[r2SCAN] K2LiBO3 (C2): lattice constant a = 8.716 Å, lattice constant b = 6.062 Å, lattice constant c = 7.330 Å
[PBEsol] AgCu2Cl4 (silver copper chloride) (P-42m), Hg at the Cu position, 1 of 8 replaced: substitution energy = -0.07 eV
[HSE06] HfGe2 (hafnium germanide) (P3_212), Sc at the Hf position, 1 of 9 replaced: substitution energy = 0.17 eV
[rVV10] BiIO4 (Pca21), H substituting for O (site 2 of 4), 1 in 16: substitution energy = 3.16 eV
[HSE06+D3(BJ)] ZrBr2I2 (P-1): calculated widest gap near the Fermi level = 2.873 eV, calculated gap between filled and empty levels = 2.873 eV
[optB88-vdW] Sr3Al2Ge2 (strontium aluminum germanide) (Immm): density of states within about 0.2 eV of the Fermi level = 0.275 states/eV per atom
[PBEsol] Y-Fe-Ga compound Y3Fe4Ga4 (I-42m), neutral Ga-on-Fe antisite, 33-atom cell, chemical potentials of the pure elements: formation energy = -0.21 eV
[r²SCAN+rVV10] Hf-Mn-Rh compound Hf5MnRh4 (P4/mmm), (1 1 0) surface plane, 9.0-Å-thick slab: work function = 4.08 eV
[HSE06] Ge5Si7 (P2), Ga substituting for Ge (site 1 of 3), 1 in 10 (remark: doubtful: it includes the strain energy of another functional's geometry): substitution energy = 0.71 eV
[PET-MAD-S 1.6 (machine-learned potential)] SrCaGe (strontium calcium germanide) (P-62m): bulk modulus = 35 GPa
[LDA] TiTaNi2Al2Si2 (Pmm2): density of states within about 0.4 eV of the Fermi level = 0.673 states/eV per atom
[HSE06] double perovskite Sr2AlTaO6 (Fm-3m), H at the O position, 1 of 24 replaced (remark: doubtful: it includes the strain energy of another functional's geometry): substitution energy = 6.09 eV
[PBEsol] Zr-Ga-Bi compound Zr6GaBi2 (P-62m): bulk modulus = 112 GPa
[PBEsol+D3] Au-Cu compound Au3Cu (Pm-3m): density of states within about 0.4 eV of the Fermi level = 0.243 states/eV per atom
[MS-PBEl] RhSbO4 (P2_1/c), (0 1 0) surface plane, 9.2-Å-thick slab: ionization potential = 6.25 eV
[r2SCAN] Fe3C-type Pt3Si, Zn at the Pt position (site 2 of 2), 1 of 24 replaced: density of states within about 0.4 eV of the Fermi level = 0.312 states/eV per atom
[r2SCAN] Mg6Pt5Au (P2/m), Sn substituting for Mg (next to 2 Au, 4 Mg and 6 Pt), 1 in 12: substitution energy = 1.12 eV
[HSE06] W-Rh compound WRh3 (Pm-3m), (1 1 1) surface plane, 11.0-Å-thick slab: calculated band gap = 0.00 eV
[PET-OMAD-S (machine-learned potential)] W2N3 (tungsten nitride) (P6_3/mmc), C at the N position (3-fold site), 1 of 24 replaced (remark: doubtful: it includes the strain energy of another functional's geometry): substitution energy = 2.44 eV
[PBEsol] Pd6AuSb2 (palladium gold antimonide) (C2/m): bulk modulus = 161 GPa
[AM05] Cu3Ge (copper germanide) (P6_3/mmc), Li at the Cu position, 1 of 18 replaced: density of states within about 0.4 eV of the Fermi level = 0.265 states/eV per atom
[N12] La3Rh2CuIn3 (P31m), neutral In-on-La antisite, 27-atom cell, from the pure elements (remark: doubtful: it includes the strain energy of another functional's geometry): formation energy = 1.67 eV
[PBEsol] V-Mn-Al compound VMnAl2 (P4/mmm): lattice constant a = 2.675 Å, lattice constant c = 7.485 Å
[PET-OMat-S (machine-learned potential)] Sc2Ni3Ge (scandium nickel germanide) (P6_3/mmc): bulk modulus = 132 GPa
[HSE06] La4GeAs2 (I-42d), Si at the Ge position, 1 of 4 replaced: substitution energy = 0.40 eV
[PBEsol] Fe3CoB4 (iron cobalt boride) (Cm) (remark: doubtful: the cell and its end members may not have kept one structure): energy of mixing from FeB and CoB in the Cmcm structure = 14.97 meV/atom
[HISS] NbMo3C4 (niobium molybdenum carbide) (Fmm2): density of states within about 0.4 eV of the Fermi level = 0.300 states/eV per atom
[r²SCAN+D3(BJ)] ordered ZrS0.2Se1.8 (Cm): hole mass (harmonic mean over directions) = 0.572 m_e
[LDA+SOC] InSe (indium selenide), (001) thin film, about 9 Å thick, with lead in place of the outermost indium: density of states within about 0.2 eV of the Fermi level = 0.424 states/eV per atom
[r2SCAN] Cr-Rh compound CrRh2 (P6_3/mmc), (0001) surface plane, 19.1-Å-thick slab: surface energy = 1.49 J/m2
[PBEsol] Li2IrSi3 (lithium iridium silicide) (P6_3/mmc), (10-10) surface plane, 12.9-Å-thick slab: work function = 3.82 eV
[vdW-DF] Sm-type Li, (0001) surface plane, 22.3-Å-thick slab: work function = 2.60 eV [experimental value: Li (Im-3m): work function 2.87 eV]